r2SCAN0+SOC gives Se substituting for O (site 2 of 3) in BaSiO3 (P212121) (1 in 24) a calculated largest energy gap near the Fermi level of 6.196 eV and a calculated gap between the highest occupied and lowest unoccupied levels of 6.196 eV.
HSE06 predicts that a Sb dopant on a Pb site (site 1 of 4) in Pb$_7$Se$_2$Te$_5$ (P-1) (1-in-14 replacement) (remark: doubtful: the cells may differ in a second way, such as a distortion that only some of them made, so their differences needn't come from the stated change) has a calculated largest energy gap near the Fermi level of 1.007 eV.
HSE06 gives Sb substituting for Cu in delafossite YCuO2 (R-3m) (1 in 7) a calculated largest energy gap near the Fermi level of 1.277 eV, a calculated gap between the highest occupied and lowest unoccupied levels of 1.212 eV and a total spin moment per cell of 2 Bohr magnetons. As measured, undoped YCuO2 (phase not stated) has an optical gap of 3.5 eV.
r²SCAN gives a neutral S monovacancy (site 1 of 4) in a sheet of Hf$_3$PtS$_8$ (supercell of 36 atoms) (remark: doubtful) a calculated largest energy gap near the Fermi level of 0.632 eV.